Formula & Symmetry & Case & experimental value & Theory & Remark & Result \\
\hline
rhombohedral bismuth tungsten oxide (Bi6WO12) & R-3 & - & - & r²SCAN+rVV10 & - & formation energy -1.59 eV per atom \\
orthorhombic palladium indium silicide (Pd4InSi) & Pnma & (2 1 0) facet & - & PBEsol & - & surface energy γ 1.46 J/m^2 \\
bavsiite (BaO7Si2V) & - & - & - & the RPA on the spins' coupling (on r²SCAN+U's orbitals) & too small to rank the orders & RPA ferromagnetic stabilization energy -1 meV per magnetic atom \\
monoclinic GeN4SiZn2 & P2_1 & - & - & r2SCAN & - & r2SCAN-calculated ε_inf 5.13 \\
tetragonal zirconium tantalum nitride (ZrTaN) & P4/nmm & - & - & PBEsol+DMFT at 600 K, paramagnetic & - & mass enhancement m*/m from DFT+DMFT 1.04; linear specific-heat coefficient γ (DMFT, per f.u.) 3.9 mJ/(mol K²); instantaneous local moment (DFT+DMFT) 1.657 μB; long-time local moment from DMFT 0.08 μB; Eg (DMFT, paramagnetic) 0.0 eV \\
rhombohedral lithium calcium antimonide (Li4CaSb2) & R-3m & - & - & HSE06 & - & theoretical electronic band gap 1.22 eV \\
YCdTl & P63mc & - & - & r2SCAN & - & formation energy -0.42 eV per atom \\
cubic iron oxide (Fe2O3) & Ia-3 & - & Fe2O3 (phase not stated): saturation moment per atom = 0.48 μB (saturation moment at 0 K, printed per Fe atom, ferromagnetic form) & HSE06 & - & net spin moment 0.00 Bohr magnetons per atom \\
mullite-type Mn2O5Y & - & - & - & PBEsol+DMFT at 600 K & - & spectral weight on magnetic ions normalised to the total at the poorer edge of the DMFT energy gap, assigned 0 if there is no gap or a broad band sets it 28 % \\
MnP-type FeP & Pnma & - & - & r2SCAN & - & increase in the magnetic moments when the cell volume grows by 1% 3.67 % \\
tetragonal BFe2 & I4/mcm & - & formation enthalpy = -71.13 kJ/mol (298 K) & r2SCAN & - & formation energy -0.25 eV per atom \\
cubic CdO4S & F-43m & - & CdO4S (orthorhombic, Pmn21): formation enthalpy = -933 kJ/mol (298 K) & r2SCAN & - & formation energy -1.36 eV per atom \\
Ca2TiSnGe2O10 & P-1 & - & - & r2SCAN & - & formation energy -2.58 eV per atom \\
tetragonal Zr-Rh-Au compound Zr2RhAu3 & P4mm & (1 1 0) facet & - & r2SCAN & - & workfunction 4.40 eV \\
bridgmanite (MgO3Si) & - & - & MgO3Si (enstatite, Pbca): band gap = 8.8 eV (300 K, normal-incidence specular reflectance) & DD-r²SCANH & - & theoretical electronic band gap 9.97 eV \\
Mn2TiO4 & P4322 & - & - & a test of r²SCAN+U's magnetic order (no splitting calculated) & not an altermagnet & mean AM spin splitting at the HSE06 level 0.000 eV \\
Li2SrSnTe4 & I-42m & - & - & r²SCAN+rVV10 & - & theoretical minimum direct band gap 0.74 eV \\
inverse spinel Mg2O4Sn & Imma & - & - & r2SCAN & - & formation energy -2.50 eV per atom \\
ThFeCo4 & P-6m2 & (20-21) surface & - & r2SCAN & - & surface energy γ 1.99 J/m^2 \\
TiZn2In & P4/mmm & - & - & r2SCAN & - & volume per atom 16.5 Å3/atom \\
orthorhombic barium copper oxide (Ba2Cu3O5) & Cmmm & - & - & r2SCAN & - & volume per atom 14.9 Å3/atom \\
hexagonal europium zinc silicide (EuZnSi) & P6_3/mmc & (10-12) facet & - & r2SCAN & - & surface energy γ 1.02 J/m^2 \\
orthorhombic cobalt nitride (Co2N) & Pnnm & (2 1 1) facet & - & r2SCAN & - & surface energy γ 1.35 J/m^2 \\
ScBC & Cmcm & compare: mixture & - & PBEsol against the same mixture relaxed again & - & formation energy with respect to competing phases (PBEsol) 125 meV atom⁻¹ \\